Simulation summary

r²SCAN on HSE06 geometries predicts that C on Al's site next to F on O's site in alpha-Al2O3 [R-3c] (charge +1, spin 1/2, about C1 symmetry, nucleus: Al with 6 O at 1.77 to 2.15 Å, 3.12 Å from the atom with the most spin) has an e²qQ/h of ²⁷Al of 7.29 MHz and a ∫(ρ↑ − ρ↓) dV over the atom's Voronoi cell of 0.007 electrons.
RPBE//rev-vdW-DF2 predicts that acetylacetonate loss Rh(acac)(CO)2* → Rh(CO)2* + acac* over Rh(111) carrying a preadsorbed Zn layer of 15.9 per nm² (1.57 nm² cell, acac: acetylacetonate) (remark: the saddle is mainly another motion than the bond's breaking; it binds differently on the clean surface) has a difference in gas-referenced transition-state energy between the covered and clean surfaces (covered − clean) of 0.83 eV.
HSE06 + transition-state theory with r²SCAN prefactors gives an O vacancy holding two H in amorphous In-Ga-Zn oxide (In:Ga:Zn = 1:3:2) (mean over sites) (remark: a learned potential made the glass; not checked against measurements; leaves out hops that are too fast for the theory, which lowers the mean) a log10 rate constant (s⁻¹) at 250 °C for M–H → M′–H transfer over the lowest barrier, q = 0 of 6.4 and a log10 rate constant (s⁻¹) at 400 °C for M–H → M′–H transfer over the lowest barrier, q = 0 of 7.9.
LAK on r²SCAN geometries gives an O atom (bonded to 1 Ga and 2 Zn; 3.95 Å from the defect) at an O vacancy (charge +2; the missing O was bonded to 1 Ga and 3 Zn; nearest metals Zn at 2.2 Å, Ga at 2.3 Å, Zn at 2.5 Å, Zn at 2.6 Å and Ga at 3.1 Å) in amorphous multicomponent oxide with In, Ga and Zn cations in a mole ratio of 1:3:6 (remark: such values missed their lab check; a learned potential made the glass; includes a lasting rearrangement of the glass) a ¹⁷O quadrupole coupling C_Q (eQV_zz/h) of 4.90 MHz.
RPBE//rev-vdW-DF2 predicts that conversion of the ring species cyclo[CH2CH2CH2CH2CHCH]* to cyclo[CH2CH2CH2CHCHCH]* with release of H* onto Ir(100) has a reaction barrier measured from the adsorbed reactant of 0.37 eV and an Ea,app (from the gas-phase reactant) of 0.03 eV.
r²SCAN molecular dynamics gives the recoil ejection of SiCl from the surface of H-terminated Si0.5Ge0.5(100)-(2×1) (one H per dimer atom) after addition of 0.8 HCl per nm² (8.763 eV recoil along the outward surface normal applied to SiCl as a unit, 1 Si-Si and 2 Si-Ge surface bonds, Si 1.93 Å beneath the topmost atom, 1.22 nm² supercell, T = 0 K, single MD trajectory) a PE gain (t = 118.64 fs) of 6.25 eV, a PE gain (t = 147.24 fs) of 6.91 eV and a PE gain (t = 182.44 fs) of 6.66 eV.
LC-ωPBE-D3(BJ)/SMD//B3LYP-D4 with no outer waters predicts that the aqueous conversion of [MoO(C2H6O7P2)(OH)(H2O)2] (distorted octahedral, doublet, ligand bound by 2 phosphoryl O, protonated at alcohol O and phosphoryl O ×2) to [MoO(C2H6O7P2)(OH)(H2O)] (trigonal bipyramidal, doublet, ligand bound by 2 phosphoryl O, protonated at alcohol O and phosphoryl O ×2) (balanced by liquid water; ligand, in any protonation state: 1-hydroxyethane-1,1-diphosphonate) (remark: not checked against measurements) has a ΔG° at 25 °C of -18.1 kJ mol⁻¹.
HSE06 hybrid DFT gives the H_i–Y_Zr complex in HfZrO4 [Pc] (polar orthorhombic phase, Hf and Zr in alternate (001) planes, charge -1, spin 1/2, about C1 symmetry, nucleus: Zr with 7 O at 2.05 to 2.25 Å, 3.53 Å from the atom with the most spin) (remark: this charge is never the stable one) a ∫(ρ↑ − ρ↓) dV over the atom's Voronoi cell of 0.017 electrons, a s-projected spin magnetization within the atom's PAW sphere of 0.004 electrons and a d-projected spin magnetization within the atom's PAW sphere of 0.014 electrons.